Simulation summary

We ran r2SCAN+rVV10 on the short-circuited Ru(0001)/Pca2_1-HfO₂(111)/Ru(0001) heterostructure (6 cation planes thick, hcp Ru strained to fit the film, abrupt single-domain model, polarization counted from cubic fluorite, with 1/2 N added for each outermost cation at its top interface, polarized away from the top interface, at the interface that the polarization points away from) (remark: not checked against measurements) and found that its interface distance d from the film's terminal cations to the electrode's first atomic layer is 3.09 Å, its out-of-plane buckling of the electrode's atomic layer adjacent to the film is 0.27 Å, its areal Bader charge density of the nearer half of the electrode is 5.13 e/nm², its mean Bader charge on the outermost nitrogen atoms of the film is -1.00 e, its mean Bader charge on the outermost oxygen atoms of the film is -1.24 e and its height of the film's outermost N atom relative to its last cation plane is 2.08 Å.
We ran r2SCAN+rVV10 on a Pca2_1 Hf₀.₅Zr₀.₅O₂(111) ferroelectric capacitor with Rh(111) electrodes under short-circuit boundary conditions (6 cation planes thick, ordered alloy, fcc Rh strained to fit the film, abrupt single-domain model, polarization counted from cubic fluorite, with 1 O removed for each outermost cation at its top interface, polarized toward the top interface, at the interface that the polarization points away from) (remark: not checked against measurements) and found that its interface distance d from the film's terminal cations to the electrode's first atomic layer is 2.84 Å, its out-of-plane buckling of the electrode's atomic layer adjacent to the film is 0.13 Å, its areal Bader charge density of the nearer half of the electrode is 0.78 e/nm², its mean Bader charge on the outermost oxygen atoms of the film is -1.23 e and its height of the film's outermost O atom relative to its last cation plane is 0.94 Å.
When a short-circuited Pd(001)/PbZr₀.₅Ti₀.₅O₃(001)/Pd(001) capacitor with a tetragonal P4mm film (16 cation planes thick, ending in (Zr,Ti)O2 below and PbO above, ordered alloy, fcc Pd strained to fit the film, single domain, polarized toward the top interface, at the interface that the polarization points away from) is calculated with r2SCAN+rVV10 (remark: not checked against measurements), the interface distance d from the film's terminal cations to the electrode's first atomic layer is 2.41 Å, the out-of-plane buckling of the electrode's atomic layer adjacent to the film is 0.00 Å, the areal Bader charge density of the nearer half of the electrode is 1.74 e/nm², the mean Bader charge on the outermost oxygen atoms of the film is -1.15 e and the height of the film's outermost O atom relative to its last cation plane is 0.35 Å.
We ran r2SCAN+rVV10 on a shorted capacitor of monoclinic (P21/c) ZrO2 (001) between N-ended TiN(111) electrodes (8 cation planes thick, clamped to the polar phase's lattice, twofold axis a along the polar phase's long axis, rock-salt TiN strained to fit the film, abrupt single-domain model, at the narrower of its two interfaces) (remark: not checked against measurements; the film didn't stay uniform, so its phase and any polarization are only the starting ones; an electrode reconstructed; the film reconstructed here) and found that its interface distance d from the film's terminal cations to the electrode's first atomic layer is 2.54 Å, its out-of-plane buckling of the electrode's atomic layer adjacent to the film is 0.34 Å, its areal Bader charge density of the nearer half of the electrode is -0.43 e/nm², its mean Bader charge on the outermost oxygen atoms of the film is -1.27 e and its height of the film's outermost O atom relative to its last cation plane is 1.11 Å.
When the short-circuited Re(0001)/Pca2_1-HfO₂(111)/Re(0001) heterostructure (6 cation planes thick, hcp Re strained to fit the film, abrupt single-domain model, polarization counted from cubic fluorite, at the interface that the polarization points away from) is calculated with r2SCAN+rVV10 (remark: not checked against measurements), the interface distance d from the film's terminal cations to the electrode's first atomic layer is 2.98 Å, the out-of-plane buckling of the electrode's atomic layer adjacent to the film is 0.23 Å, the areal Bader charge density of the nearer half of the electrode is 1.54 e/nm², the mean Bader charge on the outermost oxygen atoms of the film is -1.26 e and the height of the film's outermost O atom relative to its last cation plane is 0.98 Å.
When the TiN/o-Hf₀.₅Zr₀.₅O₂/TiN stack in short circuit ((001)-oriented Pca2_1 film, Ti-terminated (111) electrodes) (8 cation planes thick, ordered alloy, rock-salt TiN strained to fit the film, abrupt single-domain model, polarization counted from cubic fluorite, with V in place of all the outermost cations and 1/2 O added for each outermost cation at its top interface, polarized away from the top interface, at the interface that the polarization points away from) is calculated with r2SCAN+rVV10 (remark: not checked against measurements; some inner layers became distorted; the film reconstructed here), the interface distance d from the film's terminal cations to the electrode's first atomic layer is 2.55 Å, the out-of-plane buckling of the electrode's atomic layer adjacent to the film is 0.18 Å, the areal Bader charge density of the nearer half of the electrode is 10.67 e/nm², the mean Bader charge on the outermost oxygen atoms of the film is -1.32 e and the height of the film's outermost O atom relative to its last cation plane is 1.50 Å.
When a parallel-plate capacitor of wurtzite-type Al₀.₆₇Sc₀.₃₃N(0001) with both Pt(111) plates grounded (8 cation planes thick, ordered alloy with zigzag chains of the rarer cation, fcc Pt strained to fit the film, abrupt single-domain model, with Ta in place of the metal of the electrode's first plane at its top interface, polarized away from the top interface, at the interface that the polarization points toward) is calculated with r2SCAN+rVV10 (remark: not checked against measurements; an electrode reconstructed), the interface distance d from the film's terminal cations to the electrode's first atomic layer is 2.40 Å, the out-of-plane buckling of the electrode's atomic layer adjacent to the film is 0.10 Å, the areal Bader charge density of the nearer half of the electrode is -5.91 e/nm², the mean Bader charge on the outermost nitrogen atoms of the film is -2.18 e and the height of the film's outermost N atom relative to its last cation plane is -0.50 Å.
We ran r2SCAN+rVV10 on a slab of hexagonal wurtzite Zn₀.₆₇Mg₀.₃₃O(0001) in contact on both sides with the (0001) surface of short-circuited hafnium electrodes (8 cation planes thick, ordered alloy with zigzag chains of the rarer cation, hcp Hf strained to fit the film, single domain, at the interface that the polarization points away from) (remark: not checked against measurements; an interface reacted) and found that its interface distance d from the film's terminal cations to the electrode's first atomic layer is 2.27 Å, its out-of-plane buckling of the electrode's atomic layer adjacent to the film is 0.01 Å, its areal Bader charge density of the nearer half of the electrode is 16.90 e/nm², its mean Bader charge on the outermost oxygen atoms of the film is -1.48 e and its height of the film's outermost O atom relative to its last cation plane is 3.62 Å.
We ran r2SCAN+rVV10 on a shorted capacitor of wurtzite Ga0.67Sc0.33N (0001) between Al-ended RuAl(001) electrodes (8 cation planes thick, ordered alloy with zigzag chains of the rarer cation, CsCl-type RuAl strained to fit the film, abrupt single-domain model, at the interface that the polarization points toward) (remark: not checked against measurements) and found that its interface distance d from the film's terminal cations to the electrode's first atomic layer is 2.33 Å, its out-of-plane buckling of the electrode's atomic layer adjacent to the film is 0.44 Å, its areal Bader charge density of the nearer half of the electrode is 2.07 e/nm², its mean Bader charge on the outermost nitrogen atoms of the film is -1.68 e and its height of the film's outermost N atom relative to its last cation plane is -0.12 Å.
We ran r2SCAN+rVV10 on a short-circuited Fe(001)/KNbO₃(001)/Fe(001) capacitor with a tetragonal P4mm film (17 cation planes thick, ending in NbO2, bcc Fe strained to fit the film, abrupt single-domain model, at the interface that the polarization points toward) (remark: not checked against measurements) and found that its interface distance d from the film's terminal cations to the electrode's first atomic layer is 1.90 Å, its out-of-plane buckling of the electrode's atomic layer adjacent to the film is 0.00 Å, its areal Bader charge density of the nearer half of the electrode is 1.98 e/nm², its mean magnetic moment in the electrode's first plane is 2.81 μB, its mean Bader charge on the outermost oxygen atoms of the film is -1.23 e and its height of the film's outermost O atom relative to its last cation plane is -0.05 Å.
We ran r2SCAN+rVV10 on the short-circuited Mo(110)/Pca2_1-Hf₀.₅Zr₀.₅O₂(001)/Mo(110) heterostructure (8 cation planes thick, ordered alloy, bcc Mo strained to fit the film, abrupt single-domain model, polarization counted from cubic fluorite, with Pt in place of the metal of the electrode's first plane at its top interface, polarized toward the top interface, at the interface that the polarization points away from) (remark: not checked against measurements; an electrode reconstructed) and found that its interface distance d from the film's terminal cations to the electrode's first atomic layer is 2.83 Å, its out-of-plane buckling of the electrode's atomic layer adjacent to the film is 0.25 Å, its areal Bader charge density of the nearer half of the electrode is 3.51 e/nm², its mean Bader charge on the outermost oxygen atoms of the film is -1.24 e and its height of the film's outermost O atom relative to its last cation plane is 1.51 Å.
We ran r2SCAN+rVV10 on the MoN(0001)/w-Al₀.₈₆Sc₀.₁₄N(0001)/MoN(0001) junction in short circuit with N termination of both electrodes (8 cation planes thick, ordered alloy with zigzag chains of the rarer cation, NiAs-type MoN strained to fit the film, abrupt single-domain model, at the interface that the polarization points away from) (remark: not checked against measurements; an electrode reconstructed) and found that its interface distance d from the film's terminal cations to the electrode's first atomic layer is 2.08 Å, its out-of-plane buckling of the electrode's atomic layer adjacent to the film is 0.17 Å, its areal Bader charge density of the nearer half of the electrode is -2.62 e/nm², its mean Bader charge on the outermost nitrogen atoms of the film is -1.57 e and its height of the film's outermost N atom relative to its last cation plane is 0.70 Å.
When a short-circuited Al(001)/PbZr₀.₅Ti₀.₅O₃(001)/Al(001) capacitor with a tetragonal P4mm film (16 cation planes thick, ending in (Zr,Ti)O2 below and PbO above, ordered alloy, fcc Al strained to fit the film, abrupt single-domain model, polarized toward the top interface, at the interface that the polarization points away from) is calculated with r2SCAN+rVV10 (remark: not checked against measurements; an electrode reconstructed), the interface distance d from the film's terminal cations to the electrode's first atomic layer is 2.33 Å, the out-of-plane buckling of the electrode's atomic layer adjacent to the film is 0.05 Å, the areal Bader charge density of the nearer half of the electrode is 6.66 e/nm², the mean Bader charge on the outermost oxygen atoms of the film is -1.47 e and the height of the film's outermost O atom relative to its last cation plane is 0.50 Å.
When (0001)-oriented WZ GaN between two shorted LaNiO₃(001) electrodes terminated by LaO planes (8 cation planes thick, cubic perovskite LaNiO3 strained to fit the film, single domain, at the interface that the polarization points away from) is calculated with r2SCAN+rVV10 (remark: not checked against measurements; an electrode reconstructed; an interface reacted), the interface distance d from the film's terminal cations to the electrode's first atomic layer is 2.61 Å, the out-of-plane buckling of the electrode's atomic layer adjacent to the film is 2.66 Å, the areal Bader charge density of the nearer half of the electrode is 1.24 e/nm², the mean Bader charge on the outermost nitrogen atoms of the film is -1.38 e and the height of the film's outermost N atom relative to its last cation plane is 2.15 Å.
When the short-circuited W(110)/Pca2_1-HfO₂(001)/W(110) heterostructure (8 cation planes thick, bcc W strained to fit the film, abrupt single-domain model, polarization counted from cubic fluorite, with 1/2 N added for each outermost cation at its top interface, polarized toward the top interface, at the interface that the polarization points away from) is calculated with r2SCAN+rVV10 (remark: not checked against measurements), the interface distance d from the film's terminal cations to the electrode's first atomic layer is 2.79 Å, the out-of-plane buckling of the electrode's atomic layer adjacent to the film is 0.24 Å, the areal Bader charge density of the nearer half of the electrode is 3.21 e/nm², the mean Bader charge on the outermost oxygen atoms of the film is -1.25 e and the height of the film's outermost O atom relative to its last cation plane is 1.47 Å.
When a hexagonal wurtzite Al₀.₆₇Sc₀.₃₃N(0001) slab between the Ti-terminated (111) surfaces of two TiN electrodes shorted together (8 cation planes thick, ordered alloy with zigzag chains of the rarer cation, rock-salt TiN strained to fit the film, single domain, with Y in place of all the outermost cations at its top interface, polarized toward the top interface, at the interface that the polarization points toward) is calculated with r2SCAN+rVV10 (remark: not checked against measurements; the electrode is strained by up to 5.6%; an interface reacted), the interface distance d from the film's terminal cations to the electrode's first atomic layer is 2.87 Å, the out-of-plane buckling of the electrode's atomic layer adjacent to the film is 0.19 Å, the areal Bader charge density of the nearer half of the electrode is 5.83 e/nm², the mean Bader charge on the outermost nitrogen atoms of the film is -1.83 e and the height of the film's outermost N atom relative to its last cation plane is 1.53 Å.